crystal; space group; theory; result; experimental value
MgFeNi₆C; F-43m, cubic; r²SCAN; "crystallographic density Dx 7.64 g/cc; formation energy ΔEcp relative to the most competing phases 81 meV per atom; E_coh 4.72 eV per atom; DOS at the Fermi level 0.65 per eV per atom"; -
Sr₂NiNbO₆; I4/m, tetragonal; r²SCAN; "crystallographic density Dx 5.86 g/cc; formation energy ΔEcp relative to the most competing phases 3 meV per atom; E_coh 5.86 eV per atom; DOS at the Fermi level 0.10 per eV per atom"; -
CoReO₄; Cmmm, orthorhombic; r²SCAN+U+rVV10; "crystallographic density Dx 8.01 g/cc; formation energy ΔEcp relative to the most competing phases 6 meV per atom"; -
SiP2O7; I-4; GGA-PBE; "crystallographic density Dx 1.44 g/cc; E_coh 5.51 eV per atom"; SiP2O7 (AIII, monoclinic, P21/c): density = 3.046 g/cm³ (single crystal, X-ray density, X-ray diffraction)